Compound; Case; Method; Remark; Result
Ru(0001)-(1×1)-H with H in all fcc hollows; Cl atom (bonded to 3 Ru of the surface) of adsorbed atomic Cl, adsorbate coverage of 0.99 per nm²; r2SCAN ΔSCF on r2SCAN+rVV10 geometries; -; chlorine 2p3/2 electron binding energy below the Fermi level after calibration against a single experimental peak 198.38 eV
α-cristobalite SiO2(101) with 4.9 Q³ silanols/nm²; "Cl atom (in Cl3HTa; bonded to Ta; Cl-Ta 2.25 Å) of the adsorbed product of the step O-TaCl4* + SiH4 → O-TaHCl3* + SiH3Cl (earlier: TaCl5 binds at O-H and loses Cl as HCl), adsorbate coverage of 0.61 per nm²"; r2SCAN ΔSCF on r2SCAN+rVV10 geometries; "its lab check passed, but had no case like this; the product may have lower forms"; Cl 2p3/2 XPS binding energy referred to the vacuum level of the surface before adsorption and calibrated to a single measured peak 205.68 eV